According to ωB97X-D3(BJ), gaseous AsCl2⁻ (singlet, anion of: arsenic dichloride) (remark: a ground state's spin is unsure) has a distance from central As to ligand Cl of 2.267 Å and a Cl–As–Cl valence angle of 98 deg.
At the PBE0-D3(BJ) level, the gas-phase reaction Y(iPr)3 → Y(iPr)2 + iPr (remark: not checked against measurements) shows a bond strength as the dissociation enthalpy at T = 298 K of 235.6 kJ/mol and a ΔS of reaction at T = 298 K and p = 1 bar of 180 J/(mol K).
According to optB88-vdW//rev-vdW-DF2, Ni(111) with adsorbed CH3C(CH)CH3 (remark: the same calculation in rev-vdW-DF2 missed its lab check) has a formation energy relative to CH4(g) and H2(g) of 2.74 eV.
At the harmonic transition-state theory on RPBE//rev-vdW-DF2 level, the reaction Hf(N(CH3)2)2(NH2)* + H* → Hf(N(CH3)2)(NH2)* + HN(CH3)2* on Hf/N-terminated HfN(100) (remark: the program warned about an electronic state; only an estimate, as no saddle converged) shows a log10 of the reverse rate constant in s⁻¹ at 300 °C, per site at unit coverages of 9.0.
At the RPBE//r²SCAN+rVV10 level, the etch step SF4(g) → F (on 1 Si) + SF3 (on 1 Si) (SF4 breaking its S-F bond) on clean Si(100)-p(2×2) with asymmetric dimers (1.18 nm² supercell) (remark: not checked against measurements) shows a ΔE_ads prior to reaction (< 0 when bound) of 0.05 eV and a relative energy of the product (separated reactants = 0) of -3.22 eV.
At the rev-vdW-DF2 level, the sublimation 1/2 Hf2(NMe2)8(s) → HfC8H24N4(g) (molecular crystal, sp. gr. C2/c, Z(primitive) = 2) (remark: this method missed its lab check on differences between like compounds; probably too high, as the crystal has no thermal expansion or disorder; a very soft mode may overstate the entropy and pressure) shows a solid-to-vapor entropy change at 1 bar and 298 K of 294 J/(mol K).
At the PBEsol level, SrTiO3 (perovskite, 8 f.u. cell, 4 Ca in place of Sr) (one quasi-random cell, (111) film at 0% biaxial strain, space group P1, pseudocubic axes a ≤ b ≤ c, single domain at 0 K and fixed strain) (remark: the same calculation in r2SCAN+rVV10 missed its lab check; the perovskite cell's tilts and polarity may come from its cation order; seems to include a switch that may be irreversible; the cell is polar, so this may be a frozen ferroelectric's response; omits the quantum motion that keeps real SrTiO3 non-polar) shows an effective dielectric constant perpendicular to the film plane over a ±1 MV/cm field range of 165, a field-induced polarization perpendicular to the film at 1 MV/cm, for the stiffer field polarity of 9.16 μC/cm² and a stored energy density U (E = 1 MV/cm, out of plane, stiffer polarity) of 4.00 J/cm³.
According to r2SCAN, a Zn atom (bonded to 3 O; 3.21 Å from the defect) at an O vacancy holding one H (charge -1; as H on metal; the missing O was bonded to 1 In and 2 Ga; nearest metals Ga at 1.6 Å, Ga at 1.8 Å, In at 2.3 Å, Zn at 3.2 Å and Zn at 3.2 Å) in a-InGaZnO4 (low density, 4.75 g/cc) (remark: such values missed their lab check; a learned potential made the glass; metals trap two of the electrons, and in HSE06 such forms are almost never as stable as charge +1) has a QCC C_Q for Zn-67 of 51.0 MHz and an EFG tensor asymmetry of 0.39.
According to PBE0-D3(BJ)//ωB97X-D3(BJ), electron-impact cracking of GeBr2I2 gas to GeBr2I⁺ + I + 2e⁻ (remark: not checked against measurements) has a thermochemical onset at 0 K of 10.31 eV.
According to RPBE on rescaled r²SCAN geometries, a free-standing 0.68 nm thick (110) film of MoSi2 (I4/mmm) (3 atomic layers, with 5.6 N atoms/nm² adsorbed in an ordered layer on the top face) (remark: this method missed its lab check on elements' work functions) has an electron work function W, mean of the top and bottom sides of 4.49 eV.
According to r²SCAN ΔSCF on r²SCAN+rVV10 geometries, a C atom (bonded to H, 2 C and Mg; one of 2 alike) of intact adsorbed MgCp2 on amorphous Al2O3 with a surface OH density of 7.2 nm⁻² (surface coverage 0.90 nm⁻²) (remark: not checked against measurements; one small patch, and a learned potential made the glass; the surface is metastable, as it has a lower form; partly dissociated, with a bond stretched by over 18%; a bond of the surface opens) has a C 1s binding energy shift relative to C bonded to H, 2 C and Mg in gas-phase MgCp2 of -2.06 eV, an initial-state part of the C 1s shift (relative to C bonded to H, 2 C and Mg in gaseous MgCp2) of -1.05 eV and a final-state (screening) part of the C 1s shift (relative to C bonded to H, 2 C and Mg in gaseous MgCp2) of -1.01 eV.
According to r²SCAN ΔSCF, Mg on the Hf site in ordered Hf0.5Zr0.5O2 (Pc) (polar orthorhombic phase, Hf and Zr in alternate (001) planes, charge -2, atom: Zr with 7 O at 1.98 to 2.28 Å, 3.6 Å from the defect) (remark: such values missed their lab check, which had only other elements) has a Zr 3d core-level shift relative to the perfect crystal of -0.45 eV, a Zr 3d initial-state CLS vs. defect-free bulk of -0.46 eV and a screening contribution to the Zr 3d binding-energy shift with respect to the pristine crystal of 0.01 eV.
At the PBEsol Born charges level, the cell's unreacted O-H bonds (4, held in place) around the step O-H* + Si(nPr)Cl3 → O-Si(nPr)Cl2* + HCl on amorphous SiO2 surface with 4.1 OH groups per nm² (1.5 nm² supercell) (remark: not checked against measurements; one small patch, and a learned potential made the glass; rough, from few k-points) shows a total IR int. of their str. modes (before step, out-of-plane E-field) of 34 km/mol.
According to r²SCAN+rVV10, MeOH adsorbed on bare monoclinic HfO2(001) (coverage 0.95 × 10¹⁴ cm⁻², molecular state) (remark: the surface is metastable, as it has a lower form; at best metastable, as a reacted form is lower in r2SCAN+rVV10) has a deformation energy of the surface of 0.31 eV, a distortion energy of the adsorbate, E_dist,ads of 0.12 eV, an interaction energy between the deformed adsorbate and the deformed surface of -2.24 eV, an adsorption energy contribution from nonlocal vdW correlation of -0.24 eV, a zero-point energy change upon adsorption (ΔZPE) of 0.06 eV and a harmonic wavenumber of the highest-frequency adsorbate mode of 3183 cm-1.
At the RPBE on rescaled r²SCAN geometries level, a free-standing [110] nanowire (d = 0.78 nm) of metallic silver (Ag) (Fm-3m) (8-atom repeat unit) (remark: this method missed its lab check on elements' work functions) shows a work function of 4.16 eV.
At the PBEsol level, polar o-ZrO2 with 6.25% of the cations replaced by Ti (ε = -1% (biaxial), (001) film, Zr30Ti2O64 SQS supercell, uniform P reversal, spacer and polar layers trading places) (remark: the same calculation in r2SCAN+rVV10 missed its lab check; real films switch at far lower fields) shows a theoretical intrinsic coercivity from the steepest slope of the polarization-reversal path, forward of 10.7 MV/cm and a homogeneous-switching coercive field from the path's steepest slope, backward of 10.7 MV/cm.
According to ωB97M-V//r²SCAN+rVV10, CF3COOH on NH2/NH-covered amorphous Si3N4 (4.3 and 4.3 per nm², respectively) (coverage 0.86 per nm², reacted: split into C2O2F3 (on Si) and H (on N), 1 O-H bond opened) (remark: not checked against measurements; one small patch, and a learned potential made the glass; the surface is metastable, as it has a lower form; other products may be lower) has a reactive adsorption energy E_ads vs. gas-phase adsorbate (more negative = stronger binding) of -2.55 eV.
At the harmonic transition-state theory on optB88-vdW//rev-vdW-DF2 level, decomposition of adsorbed Al(CH2CHCH2)(CH3)2 to adsorbed Al(CH3)2 and adsorbed CH2CHCH2 on Al/Co-terminated CoAl(110) (remark: the same calculation in rev-vdW-DF2 missed its lab check on barriers; only an estimate, as no saddle converged) shows a log10 of the reverse rate constant in s⁻¹ at 300 °C, per site at unit coverages of 11.8 and a log10 of the probability of reaction per surface impingement from the gas at 300 °C of 0.0.
At the HSE06 level, a vacant Zn site next to F on the O site in zinc monoxide (ZnO) (charge +1, spin 1, about Cs symmetry, nucleus: Zn with 4 O at 1.94 to 2.00 Å, 2.0 Å from the atom with the most spin, mean of 2 alike) (remark: the isotropic part lacks core polarization) shows an a_iso(⁶⁷Zn) of -9.36 MHz and a ⁶⁷Zn anisotropic hyperfine constant b (A∥ = a + 2b) of -0.89 MHz.
At the scalar-relativistic r²SCAN level, an isolated pair of neutral Mn and Rh atoms (lowest electronic state found) shows a gap from the lowest to the next electron configuration found with the atoms 0.7 Å apart of 0.81 eV, a gap from the lowest to the next electron configuration found with the atoms 0.8 Å apart of 0.83 eV, a gap from the lowest to the next electron configuration found with the atoms 0.9 Å apart of 0.51 eV, a gap from the lowest to the next electron configuration found with the atoms 1 Å apart of 0.04 eV, a gap from the lowest to the next electron configuration found with the atoms 1.1 Å apart of 0.01 eV and a gap from the lowest to the next electron configuration found with the atoms 1.2 Å apart of 0.24 eV.
According to r2SCAN, H interstitial in amorphous Ga-Zn-O (Ga:Zn = 1:2) (charge state -1, H bonded to Ga (1.54 Å), closest O 2.44 Å away from H) (remark: a learned potential made the glass; this method's wavenumbers just missed their lab check) has a largest harmonic wavenumber of the hydrogen vibrations of 1969 cm-1 and a Bader charge of the hydrogen atom of -0.37 e.
According to r²SCAN+rVV10//rev-vdW-DF2, the reaction Ru(EtCp)2* + O* → Ru(EtCp)* + cyclo[C(CH2CH3)(O)CHCHCHCH]* on Ru(0001) (remark: this method puts whole depositions too far uphill) has a reaction energy with each species adsorbed separately of -0.78 eV.
At the transition-state theory on r²SCAN-D4//PBE0-D3(BJ) level, the gas-phase reaction Ge(NEtMe)4 + NH3 → Ge(NH2)(NEtMe)3 + HNEtMe (remark: not checked against measurements; the barrier from the reactants' complex may be much higher) shows a log10 of the effective first-order rate constant in s⁻¹ for 100 Pa of coreactant at 200 °C of -10.8, a log10 of the effective first-order rate constant in s⁻¹ for 100 Pa of coreactant at 300 °C of -8.5 and a log10 of the effective first-order rate constant in s⁻¹ for 100 Pa of coreactant at 400 °C of -6.8.
At the transition-state theory on r²SCAN+rVV10 level, one N2 molecule in P-doped silica glass (PSG, atomic P/Si = 1/8, Si32P4O74 supercell) (one amorphous cell, at its Si9P1O10 ring bottleneck, nearest atom 2.15 Å from the center in the gas-free matrix, minimum penetrant–matrix distance N–O 2.56 Å) (remark: not checked against measurements; the glass is a bond-switching model; uncertain by an order of magnitude or more; a real film may be far more permeable) shows a log10 permeability coefficient (mol m⁻¹ s⁻¹ Pa⁻¹) for that cell at 25 °C, dilute gas of -29.6, a log10 permeability coefficient (mol m⁻¹ s⁻¹ Pa⁻¹) for that cell at 200 °C, dilute gas of -24.3, a log10 permeability coefficient (mol m⁻¹ s⁻¹ Pa⁻¹) for that cell at 400 °C, dilute gas of -21.5 and a log10 permeability coefficient (mol m⁻¹ s⁻¹ Pa⁻¹) for that cell at 900 °C, dilute gas of -18.6.